When tetragonal Y3IrZn2 (P4/mmm) is calculated with r2SCAN+D3(BJ)-ATM, the electronic DOS in a window of about ±0.2 eV centered on the Fermi energy is 0.610 states/eV per atom.

When orthorhombic Sc3Hf2AlRh6 (Immm) is calculated with AM05, the computed band gap is 0.0 eV.

We ran r2SCAN+D3(BJ) on orthorhombic Sc3VO4Cl4 (Fmm2) and found that its softest optical mode frequency at q = 0 (negative if unstable) is 79.09 1/cm.

We ran PET-MAD-S 1.6 (machine-learned potential) on orthorhombic Ti5W3 (Cmmm) and found that its incompressibility is 161 GPa.

When rhombohedral SrThBr6 (R-3) (at the lattice parameters of SrThCl6) is calculated with PET-MAD-S 1.6 (machine-learned potential) (remark: without LO-TO splitting), the maximum zone-center phonon frequency (no LO-TO splitting) is 199 1/cm.

When LaAl3 (Pm-3m) is calculated with DFT (r2SCAN), the directionally averaged bare plasma frequency is 5.670 eV, the ⟨ρλ⟩ (orientational average) is 14.05 10⁻¹⁶ Ω m² and the energy difference ΔE with respect to the P63/mmc phase is 193.2 meV per atom.

When CdGeTeO6 (P312) is calculated with DFT (LDA), the direction-averaged hole mass m_h (harmonic mean) is 1.043 m_e.

We ran Stillinger-Weber (force field) on CdHgZnSe3 (P3m1) and found that its elastic stiffness constant C44 is 21.21 GPa, its Poisson's ratio (Voigt–Reuss–Hill average) is 0.306, its longitudinal sound velocity v_l (polycrystalline) is 3.739 km s⁻¹, its v_t (polycrystal) is 1.975 km s⁻¹ and its Debye characteristic temperature from elastic data is 221.9 K.